Computed values

## ScPd7Ga2 (I4/mmm), (100) surface, 6.0 Å slab
HISS results
remark: doubtful: it includes the strain energy of another functional's geometry
γ_surf: 1.5 J/m2

## Sr2RuH6 (Fm-3m), (110) surface, 10.6 Å slab
rVV10 results
remark: doubtful: it includes the strain energy of another functional's geometry
γ_surf: 0.9 J/m2

## InGa2Te4 (I-42m), (101) surface, 16.3 Å slab
vdW-DF3-opt1 results
remark: doubtful: it includes the strain energy of another functional's geometry
γ_surf: 0.4 J/m2

## V4Rh4Co (I4/mmm), (001) surface, 7.3 Å slab
r²SCAN results
γ_surf: 2.9 J/m2

## MgYRh (P-62m), (10-10) surface, 6.3 Å slab
optB88-vdW results
remark: doubtful: it includes the strain energy of another functional's geometry
γ_surf: 1.3 J/m2

## HgP2 (Cm), (11-20) surface, 6.7 Å slab
r²SCAN+SOC results
remark: doubtful: it includes the strain energy of another functional's geometry
γ_surf: 0.4 J/m2

## LaTlSeTe (R3m), (11-20) surface, 8.9 Å film
GGA-PBEsol results
γ_surf: 0.5 J/m2

## CaVB4 (P6/mmm), (11-20) surface, 6.1 Å slab
BEEF-vdW results
remark: doubtful: it includes the strain energy of another functional's geometry
γ_surf: 2.4 J/m2